formula; system; functional; remark; result
a-SiO2 with OH coverage of 4.1 nm⁻²; "N atom (in C6H16NSi; bonded to 2 C and Si; accepting an H bond from O) of the adsorbed product of the step O-H* + SiMe3(NEt2) → O-SiMe2(NEt2)* + CH4, θ = 0.69 nm⁻²"; PBEsol ΔSCF on r²SCAN+rVV10 geometries; "its lab check passed, but had no case like this; one small patch, and a learned potential made the glass; the surface is metastable, as it has a lower form; the product may have lower forms"; N 1s BE (vs. E_vac of the adsorbate-free surface, one-point calibration to experiment) 404.22 eV
β-Si3N4(0001) with 6.0 NH2 and 6.0 NH per nm²; "surface N atom (bonded to H and Si, and to Si of the adsorbate; donating an H bond to N; level with the adsorbate-free surface's top heavy atom) beside the adsorbed product of the step N-H* + SiH2Cl2 → N-SiH2Cl* + HCl, coverage 0.67 per nm²"; HSE06 ΔSCF on r²SCAN+rVV10 geometries; "its lab check passed, but had no case like this; the product may have lower forms"; "N 1s BE (vs. E_vac of the adsorbate-free surface, one-point calibration to experiment) 401.67 eV; N 1s core-level shift with respect to the substrate line 1.23 eV"